Simulation summary

Compound; Case; Theory; Remark; Result
Ta(NMe2)5 adsorbed on bare Co(0001); coverage 0.68 per nm², intact; r2SCAN+rVV10; -; "surface distortion energy 0.02 eV; ΔE_def of the adsorbate 0.08 eV; interaction energy of the strained adsorbate and surface in the distortion/interaction analysis -1.40 eV; nonlocal dispersion component of E_ads -0.90 eV"
polar o-ZrO2 with 6.25% of the cations replaced by Ti; (111) film at -3% biaxial strain, one quasi-random Zr30Ti2O64 cell, single domain, axis 1 the long one and 3 along the polarization as counted from fluorite; DFT-LDA; not checked against measurements; "stiffness matrix element C11 457 GPa; stiffness matrix element C22 402 GPa; stiffness matrix element C33 340 GPa; stiffness matrix element C23 132 GPa; stiffness matrix element C13 150 GPa; stiffness matrix element C12 207 GPa"